crystal, case, theory, Mo-O Wiberg bond order (bond to the leaving group), partial charge on the central Mo from IAO population analysis [e], IAO-derived partial atomic charge on the O being displaced [e]
third saddle point along the reaction path for Mo–O bond rupture by HF in water-solvated MoO2(OH)-OMoO2OH (cluster model for MoO3), "6 further explicit waters, etchant at 1 mol/L, a path on which the metal first binds the new group; at this point: Mo-O breaks", ωB97M-V/SMD//B3LYP-D4, 0.08, 1.96, -0.81